DFT results

formula	space group	system	functional	remark	result
Li3Pd4Sb	I4/mmm	-	r²SCAN, with independent particles	-	film extinction coefficient at 365 nm 2.30; n (film, λ = 365 nm) 1.64
cadmium gallium oxide (CdGa4O7)	#15	(31-1) facet	r²SCAN	-	ionization energy 6.64 eV
CsPbPS4	#62	-	r²SCAN+rVV10	-	formation energy -0.86 eV atom⁻¹
spinel LiCrGeO4	#74	temperature: 300, mass of: Li, mass: 65.0	Boltzmann equation in r²SCAN, with Li's mass set to 65	without scattering by spins	phonon thermal conductivity along the b axis at room temperature from r²SCAN Boltzmann transport calculations with the mass of one atomic species modified 16.38 W/(m·K); phonon thermal conductivity in the c direction at room temperature from the BTE with r2SCAN force constants and one element assigned a different mass 17.56 W/(m·K)
Ho4PtCu3	Im-3m	-	r²SCAN	-	formation energy -0.57 eV atom⁻¹
bismuth cadmium selenide (Bi4CdSe7)	#11	temperature: 300	r²SCAN+rVV10	-	lattice thermal conductivity κ_L in the c direction at room temperature from the phonon BTE with the r2SCAN functional 0.49 W/(m·K)
Na2AuAs	Cmcm	-	rev-vdW-DF2	-	formation energy -0.49 eV atom⁻¹
Sc2SbTe	#194	-	r²SCAN+rVV10	-	mass density 5.57 g/cm^3; energy relative to competing phases -15 meV/atom; cohesive energy per atom 4.69 eV atom⁻¹; density of states at the Fermi level 0.61 per eV per atom